Simulation summary

With r2SCAN, we obtain for Pd3Te2 (#63) an electrons per atom (filled shells, Pd 4d) of 9.3, a band centre from the Fermi level (filled shells, Pd 4d) of -3.00 eV, an electrons per atom (filled shells, Te 5s) of 1.8, a band centre from the Fermi level (filled shells, Te 5s) of -12.14 eV, an electrons per atom (filled shells, Te 5p) of 4.1 and a band centre from the Fermi level (filled shells, Te 5p) of -4.24 eV.
With r2SCAN + SOC, we obtain for YFeRuSi2 (I-4m2) a magnetic anisotropy constant of 0.33 MJ/m³ and a magnetic anisotropy energy of 0.16 meV per magnetic atom.
With r2SCAN, we obtain for Mg2MnAl3 (Cmcm) a nearest neighbours (Mn–Al) of 2.57 Å and a nearest neighbours (Mg–Al) of 3.00 Å.
Calculations on Al11Zr5 (#99) with r2SCAN yield an interband ε2 (3 eV) of 19 and an interband ε2 (5 eV) of 13.